Calculated properties

Within r2SCAN, gold at the copper position (AuCu) in GaCu2La2 [C2/m] (1 in every 14 substituted) is found to have an average DOS within approximately ±0.4 eV of the Fermi level of 0.799 states/eV per atom. Within PBEsol, neutral iron on the nickel site (FeNi) (site 3 of 3) in Ni5Pd2Fe [Pbam] (32 atoms per supercell) is found to have an average DOS within approximately ±0.4 eV of the Fermi level of 1.142 states/eV per atom, a near-EF spin polarization of -53.54 %, a total magnetization of the cell of 29.16 Bohr magnetons and a largest atomic spin magnetic moment of 2.955 Bohr magnetons.